Simulation summary

At the ωB97M-V//r2SCAN+rVV10 level, Zr(NMe2)4 adsorbed on α-quartz SiO2(0001) with 9.7 geminal silanols per nm² (coverage 0.70 per nm², reacted: ZrC8H25N4 (with H from the surface, on O)) (remark: the same calculation in r2SCAN+rVV10 missed its lab check; other products may be lower) shows an energy of reactive adsorption from the gas phase, negative for exothermic adsorption of -2.27 eV.

According to ωB97M-V/SMD//B3LYP-D4, GeH(SiH3)F-H + HF2⁻ (aqueous Ge-H cleavage, SiGe cluster model) (explicit solvation by 3 further H2O, 1 mol dm⁻³ etchant, by an associative mechanism) (remark: this method missed its lab check; ωB97M-V's barriers for Ge and SiGe are far above those from measured etch rates) has a Gibbs free energy barrier at 25 °C (largest rise from the reactants or any preceding minimum) of 116.9 kJ/mol, a per-bond log10 TST rate (rate in s⁻¹) for 1 M etchant at T = 25 °C of -7.7 and an Eyring log(k2/M⁻¹ s⁻¹) per bond at 25 °C and infinite dilution of -7.7.

At the PBEsol + Boltzmann transport with a constant mean free path level, Heusler AgAuZn2 (structure optimized with r2SCAN) (remark: the same calculation in r2SCAN missed its lab check) shows an apparent carrier concentration from the magnitude of the mean Hall coefficient at 295 K of 12.3 ×10²² cm⁻³ and a Hall mobility μH at 295 K per nanometer of mean free path of 0.597 cm²/(V s).

According to PBE0-D3(BJ)//ωB97X-D3(BJ), the gas-phase dissociative ionization e⁻ + InCl(NEt2) → InCl + NEt2⁺ (rearranged) + 2 e⁻ (remark: not checked against measurements) has a thermochemical reaction threshold ΔE(0 K) of 5.72 eV.

According to HSE06 on r2SCAN+rVV10 geometries, Pca2₁ HfO2 with Y on 6.25% and Nb on 6.25% of the cation sites (fully relaxed, one Hf28Y2Nb2O64 SQS, lowest unconstrained polarization switching pathway found for 32 f.u.) (remark: not checked against measurements) has a polarisation switching barrier of 66.3 meV per formula unit.

According to r2SCAN+rVV10, Hf0.5Zr0.5O2 in the tetragonal P42/nmc phase with 6.25% titanium substitution on the cation sublattice (epitaxial constraint: polar phase (001), biaxial strain -2%, orientation of lowest energy for this phase, 1 SQS, Hf15Zr15Ti2O64) (remark: this method missed its lab check) has an energy above the polar Pca2_1 film of 43.3 meV per formula unit.

At the HSE06 on r2SCAN geometries level, an O atom (bonded to 1 In and 2 Ga at 1.86 to 2.13 Å) in InGaZnO4 quenched into the amorphous state at 3 K ps⁻¹ (undefected host, quenched structure no. 7) (remark: such values missed their lab check; a learned potential made the glass) shows a ¹⁷O C_Q of 6.17 MHz.

According to harmonic transition-state theory on rev-vdW-DF2, the reaction Ru(EtCp)2* → Ru(cyclo[C(CHCH3)CHCHCHCH])(EtCp)* + H* on Ru(0001) precovered with 0.6 (EtCp) per nm² (in-plane cell area 1.59 nm²) (remark: this method missed its lab check on clean surfaces' barriers; may be too fast, as any rise to the separated fragments isn't counted) has a log10(k1/s⁻¹), forward step, T = 200 °C of 8.8, a log10(k1/s⁻¹), forward step, T = 300 °C of 9.6 and a log10(k1/s⁻¹), forward step, T = 400 °C of 10.1.

At the r²SCAN level, fcc Al Σ5(210)[001] STGB (Bi on a host site at the boundary) (Bi boundary coverage Γ = 1/(0.18 nm²), extension normal to the boundary at 0 K with the in-plane lattice clamped, bicrystal with 32 sites, least width 4.0 Å and 15 Å between adjacent boundaries, its length with clean boundaries defining zero strain) shows a distance between the Al-Al neighbours that the load stretches most (at the highest stress) of 3.60 Å, a radius of the largest void, to the nearest nucleus (at the highest stress) of 2.6 Å and a largest lateral slip between neighbouring atoms (at the highest stress) of 0.3 Å.

According to HSE06 on r2SCAN geometries, F-43m InAs with [Sn_In] = 1.1×10²¹ cm⁻³ (6.25% of In sites) (without spin-orbit coupling, r2SCAN+rVV10 cell size and shape kept as before doping, periodically spaced neutral dopants) (remark: this method missed its lab check) has a calculated shift in band-gap energy when the undoped host is given as many electrons, balanced by a uniform positive background charge of -0.055 eV.

At the transition-state theory on HSE06-D3(BJ)//r2SCAN+rVV10 level, MoO2Cl2 adsorbed on a full inhibitor layer of benzotriazole (bound by benzotriazole + NH2* → C6H4N3* + NH3; 3.4 per nm²), less one molecule per cell, on amorphous Si3N4, surface groups: 4.3 NH2/nm² + 4.3 NH/nm² (A = 1.16 nm² per cell) (remark: not checked against measurements; one patch of a glass that a learned potential made; the slab has a lower form; with estimated vibrations) shows an Ea(molecular desorption, 400 °C) in the Arrhenius rate law of 1.26 eV, a base-10 logarithm of the rate constant for desorption of the intact molecule in s⁻¹ at 250 °C of 5.2, a base-10 logarithm of the rate constant for desorption of the intact molecule in s⁻¹ at 400 °C of 7.9 and a base-10 logarithm of the rate constant for desorption of the intact molecule in s⁻¹ at 550 °C of 9.6.

According to HSE06 ΔSCF on r2SCAN geometries, an O atom (of a hydroxyl; neighbours In at 2.18 Å (which has 6 O), In at 2.20 Å (5 O), Zn at 2.33 Å (5 O); H at 0.983 Å; 0.98 Å from the defect) at interstitial H (charge +1; as a hydroxyl; nearest metals In at 2.5 Å, In at 2.7 Å, Zn at 2.8 Å, In at 2.9 Å and In at 3.0 Å) in In-Ga-Zn oxide (amorphous, 5:1:3 metal atomic ratio) (remark: a learned potential made the glass; without the cell's charged background, about 0.2 eV higher per unit of positive charge) has an O 1s core-level shift (CLS) from the mean O binding energy in the pristine film of 1.72 eV.

At the ωB97M-V//ωB97X-D3(BJ) level, gaseous SeCl(OiPr) (name: chloro(isopropoxo)selenium) shows a Se 4p character of the orbital vacated on vertical ionization of 75 %, a Cl 3p character of the orbital vacated on vertical ionization of 15 %, an O 2p character of the orbital vacated on vertical ionization of 6 % and an RMS radius of the orbital vacated by vertical ionization of 1.6 Å.

According to r2SCAN + Boltzmann transport with a constant mean free path, Tl (space group Im-3m) (r2SCAN structure) (remark: this method missed its lab check; the lattice has imaginary phonons at 295 K in one or more functionals; the bands' parts of the mean Hall coefficient nearly cancel, so unequal scattering could change even its sign) has a weak-field ordinary Hall coefficient at 295 K of -0.369 ×10⁻¹⁰ m³/C.

At the r²SCAN level, an O atom (bonded to 3 In and 1 Ga; 3.44 Å from the defect) at interstitial H (charge -1; as H on metal; nearest metals Ga at 1.8 Å, In at 1.9 Å, In at 2.7 Å, Ga at 2.9 Å and Ga at 3.4 Å) in indium gallium oxide (amorphous, 1 In per 2 Ga) (remark: not checked against measurements; a learned potential made the glass; usually not the lowest form at this charge; without the cell's charged background, about 0.2 eV higher per unit of positive charge; with the core hole its sign may differ) shows an O 1s binding energy shift in the initial-state approximation, relative to the O mean in the pristine film of 0.30 eV and an initial-state contribution to the O 1s binding energy shift, referenced to the same atom with no defect present of -0.01 eV.

According to LAK on r2SCAN geometries, an O vacancy (charge +1; the missing O was bonded to 2 Ga and 1 Zn; nearest metals Zn at 1.9 Å, Ga at 2.1 Å, Ga at 2.3 Å, Ga at 3.2 Å and Zn at 3.2 Å) in gallium zinc oxide (amorphous, 1 Ga per 1 Zn) (remark: not checked against measurements; a learned potential made the glass; it may ionize in a larger cell; this form is never the stable one in HSE06) has a standard deviation of the complete electron paramagnetic resonance line shape from hyperfine coupling to indium, gallium and hydrogen nuclei of 5.7 mT, an rms width of the whole ESR spectrum from In, Ga and H hyperfine coupling with the dominant nucleus omitted of 5.1 mT and a fractional spin participation ratio in a supercell of approximately 160 atoms of 0.056.

At the ωB97X-D3(BJ) level, gaseous VCl3(SH) (name: trichloro(sulfanyl)vanadium) shows a Hirshfeld spin population on the sulfanyl ligand of -0.03.

According to a collision-limit estimate on ωB97M-V//PBE0-D3(BJ), the gas-phase reaction [LuH3]2 → 2 LuH3 (remark: not checked against measurements) has a common logarithm of an upper bound on the high-pressure-limit rate constant in s⁻¹ at 200 °C of -7.7, a common logarithm of an upper bound on the high-pressure-limit rate constant in s⁻¹ at 300 °C of -3.0 and a common logarithm of an upper bound on the high-pressure-limit rate constant in s⁻¹ at 400 °C of 0.3.

According to HSE, H interstitial near the amorphous HfO2/amorphous InGaZnO4 interface (within amorphous HfO2, 3.7 Å off interface 2, attached to 1 O in charge state q = +1, to 2 Hf in charge state q = -1) (remark: one site in one model) has a total spin magnetisation in charge state +1 of 0.00 μB, a shortest bond distance from the H atom, to a neighbouring O, charge state +1 of 0.964 Å and a q_IAO(H), charge state +1 of 0.36 e.

According to transition-state theory on ωB97M-V//r2SCAN+rVV10, the reaction AcOH → C2H3O2* + H* (AcOH = acetic acid) on AlN(0001) with 3/4 ML NH2 and 1/4 ML NH3 on the top-layer Al atoms (lateral cell area 1.00 nm², under 10 Pa of gas) (remark: r2SCAN+rVV10 missed its lab check on sticking probabilities; the polar slab has an unscreened field) has an Arrhenius activation energy Ea with the adsorbed state as initial state, T = 250 °C of 0.02 eV, a log10 of the surface reaction rate constant relative to the adsorbed state, k in s⁻¹, T = 250 °C of 12.1, a log10 of the backward rate constant (s⁻¹) at 250 °C of 11.2 and a log₁₀ of the forward reaction rate per surface site (s⁻¹) at 250 °C, back reaction ignored of 4.3.

According to scalar-relativistic r2SCAN, the K–Tc pair (neutral atoms, isolated) (lowest electronic state found, interaction energy divided by the bare nuclear Coulomb repulsion) (remark: not checked against measurements) has a Coulomb screening function at an internuclear distance of 0.6 Å of 0.0429, a Coulomb screening function at an internuclear distance of 0.7 Å of 0.0304 and a Coulomb screening function at an internuclear distance of 0.8 Å of 0.0210.

According to r²SCAN, an O atom (bonded to 1 In, 1 Ga and 2 Zn; 3.16 Å from the defect) at interstitial H (charge -1; as a hydroxyl; nearest metals Zn at 2.2 Å, In at 2.4 Å, In at 2.6 Å, In at 2.7 Å and Ga at 3.0 Å) in amorphous In-Ga-Zn oxide (In:Ga:Zn = 3:1:2) (remark: not checked against measurements; a learned potential made the glass; metals trap two of the electrons, and in HSE06 such forms are almost never as stable as charge +1; without the cell's charged background, about 0.2 eV higher per unit of positive charge; with the core hole its sign may differ) has an O 1s binding energy shift in the initial-state approximation, relative to the O mean in the pristine film of 0.14 eV and an initial-state contribution to the O 1s binding energy shift, referenced to the same atom with no defect present of -0.07 eV.

According to PBEsol on HSE06 geometries, Al on Ga's site next to interstitial N in wurtzite GaN (space group P63mc) (charge 0, spin 1/2, about C1 symmetry) has a net spin magnetization summed over all Al sites of 0.01 electrons, a net spin magnetization summed over all Ga sites of 0.08 electrons and a net spin magnetization summed over all N sites of 0.91 electrons.

According to transition-state theory with Eckart tunneling on PBE0-D3(BJ)//ωB97X-D3(BJ), the gas-phase reaction MoO2Br2 + SiH(OSiH3)3 → Mo(OSi(OSiH3)3)(OH)Br2 (second reactant: a molecular model of a hydride; surface modeled: silica) (remark: not checked against measurements; needs a change of spin, so may be far slower) has a log10 of the high-pressure-limit rate constant (cm³ molecule⁻¹ s⁻¹) for the singlet pathway at 100 °C of -37.9, a log10 of the high-pressure-limit rate constant (cm³ molecule⁻¹ s⁻¹) for the singlet pathway at 200 °C of -33.3, a log10 of the high-pressure-limit rate constant (cm³ molecule⁻¹ s⁻¹) for the singlet pathway at 300 °C of -30.3 and a log10 of the high-pressure-limit rate constant (cm³ molecule⁻¹ s⁻¹) for the singlet pathway at 400 °C of -28.2.